First-principles data

compound & symmetry & theory & largest shear thickness coupling k2 [%] & largest clamped film e31f [C/m²] & largest harvesting figure [GPa] \\
\hline
chalcopyrite ZnSiN$_{2}$ & - & r2SCAN & 1.3 & 0.44 & 2.4 \\
NiSi$_{3}$P$_{4}$ & I$\bar{4}$2m & r2SCAN & 2.5 & 0.64 & 2.4 \\
Ba$_{3}$NbO$_{6}$ & P1 & r2SCAN and HSE06 & 5.2 & 0.85 & 3.6 \\
BeGeP2 & I-42d & r2SCAN & 0.3 & 0.14 & 0.2 \\
SbAsP$_{2}$ & Cm & r2SCAN+rVV10 and r2SCAN & 12.3 & 0.68 & 2.6 \\
Mg$_{2}$ScTaO$_{6}$ & R3 & r2SCAN & 5.4 & 0.98 & 5.9 \\
MgCrP2O7 & C2 & r2SCAN+U and HSE06 & 9.4 & 1.52 & 12.3 \\
Ag4HgSi2S7 & Cc & r2SCAN & 17.5 & 0.90 & 6.9 \\
KMgP3O9 & P-6c2 & r2SCAN & 0.1 & 0.07 & 0.1 \\
BaYGe$_{4}$N$_{7}$ & P6$_{3}$mc & r2SCAN & 0.4 & 0.31 & 0.74 \\
Co$_{3}$MnTe$_{4}$ & P$\bar{4}$3m & r2SCAN+U and PBEsol+U & 3.2 & 0.27 & 0.65 \\
YSc(AsO$_{4}$)$_{2}$ & I$\bar{4}$m2 & r2SCAN & 1.0 & 0.33 & 1.1 \\
cation-ordered rock salt Li$_{3}$NbO$_{4}$ & - & r2SCAN & 0.0 & 0.05 & 0 \\
Zn$_{3}$Al$_{2}$S$_{6}$ & R3 & r2SCAN & 0.8 & 0.19 & 0.52 \\
BaPd(IO$_{3}$)$_{4}$ & P1 & r2SCAN & 19.6 & 0.67 & 5.4 \\
ZnS & P3m1 & r2SCAN & 0.5 & 0.16 & 0.3 \\